Computed values

TlBa₂O₄ (I4/mmm) | r²SCAN | formation energy per atom: -1.9 eV/atom